- LiSi5S (P-3m1): a calculation of masses (PBEsol's bands fitted to HSE06's, without spin-orbit coupling) assured electron density-of-states effective mass (HSE06) 2.16 m_e
- tetragonal PdK₂H₅ (P4/mmm): r2SCAN meta-GGA cell volume per atom 15.7 Å^3/atom
- LaNi4Al (Cmmm), element: Ni: r²SCAN, with a core hole site-averaged nickel 2p3/2 XPS binding energy calculated with a core hole 852.28 eV, maximum Ni 2p3/2 BE difference between sites 0.03 eV
- orthorhombic GaRu₃SiP (P2₁2₁2₁): r2SCAN meta-GGA net magnetization 0.00 Bohr magnetons per atom
- hexagonal ErPmCl₆ (P6̄): r2SCAN meta-GGA (remark: 4f levels left out) theoretical E_gap 4.59 eV
- tetragonal MgY₂H₂ (I4/mmm): r2SCAN meta-GGA enthalpy of formation -0.52 eV atom⁻¹
- Cu4SeS3 (R-3m): r²SCAN+rVV10 maximum plasma frequency over all directions 4.60 eV, plasma frequency anisotropy (ωp,max − ωp,min) 3.21 eV
- Ge2TeS (Cm): HSE06 hybrid DFT theoretical E_gap 1.00 eV
- AgHgSBr (Pmma): r²SCAN+D4, averaged at 300 K direction-averaged hole mass 1.68 m_e
- RhTaO4 (P-421m): derived from perturbation theory for the dielectric response (r²SCAN) greatest of the three principal refractive indices 2.80, max. principal BEC of Ta 8.60 e
- orthorhombic Cu₅Te₂Br (Pnma): r2SCAN meta-GGA enthalpy of formation -0.09 eV atom⁻¹
- TiWSb2O8 (P1): HSE06 hybrid DFT theoretical E_gap 3.22 eV
- tetragonal MgLi₂I₄ (I4̄2m): r²SCAN+rVV10 highest piezoelectric coupling k² for thickness-longitudinal vibration 2.0 %, largest d33 over all crystal orientations 8.9 pC/N, maximum longitudinal piezoelectric constant e33 0.15 C m⁻², largest transverse piezoelectric stress coefficient e31,f of a film clamped in plane 0.14 C m⁻², maximum longitudinal piezoelectric voltage coefficient 201.2 mV m/N, highest thin-film figure of merit for energy harvesting (e31,f²/ε) 0.5 GPa
- tetragonal CdKCsSiS₄ (I4̄), wavelength: 1064: crystal optics for second-harmonic generation (r²SCAN's bands, shifted to HSE06's gap) birefringence (λ = 1064 nm) 0.063, short-wavelength phase-matching limit of the SHG output 557 nm
- RhGeAs (Pmn21): HSE06 hybrid DFT enthalpy of formation -0.57 eV atom⁻¹
- trigonal Pd₂B (P3̄m1): DFT (PBEsol) density ρ 9.92 g/cc, total DOS at the Fermi energy 0.32 per eV per atom; vs expt.: Pd2B (orthorhombic, Pnnm): density 9.93 g/cm³ (theoretical density from lattice)
- orthorhombic CaCl₂ (Pnnm): HSE06 hybrid DFT theoretical direct gap Eg^dir 7.06 eV; vs expt.: band gap 10.5 eV (single crystal, XPS and quantum yield)
- BaTiO2F2 (Cc): r2SCAN meta-GGA net magnetization 0.00 Bohr magnetons per atom
- hexagonal CuNaTe (P6₃/mmc), element: Na: PET-MAD, harmonic (on a structure that the potential relaxed and DFT didn't) frequency of the softest zone-centre optic mode with a machine-learning interatomic potential (negative when imaginary) 38 1/cm, MLIP highest zone-center phonon frequency without the non-analytical correction 189 1/cm, lowest cell-doubling zone-boundary phonon frequency (MLIP, imaginary modes shown as negative) 26 1/cm, frequency of the most unstable phonon mode with a machine-learned interatomic potential (negative, or 0 if all modes are stable) 0 1/cm, highest phonon wavenumber calculated with a machine-learning force field 201 1/cm, mean phonon frequency ⟨ω⟩ (MLIP) 115 1/cm
- cubic NiReZr₂ (Fm3̄m): r2SCAN meta-GGA density ρ 10.29 g/cc, E_coh 6.23 eV atom⁻¹, total DOS at the Fermi energy 0.527 per eV per atom
- rhombohedral Co₉WTi₂ (R3m): r2SCAN meta-GGA enthalpy of formation -0.06 eV atom⁻¹
- ZnBe2WN4 (Pc): HSE06 hybrid DFT theoretical direct gap Eg^dir 3.94 eV, theoretical band-gap energy (incl. SOC) 3.72 eV
- orthorhombic InTh (Pnma): r2SCAN meta-GGA theoretical E_gap 0.00 eV
- tetragonal Rh₄Sc₅Lu (P4/mmm): r2SCAN meta-GGA (remark: the magnetic order is undecided) max. atomic moment 0.13 Bohr magnetons, magnetization 0.00 T, absolute DOS spin polarization at EF 0.0 %, E(lowest non-FM order) − E(FM) -1 meV per magnetic atom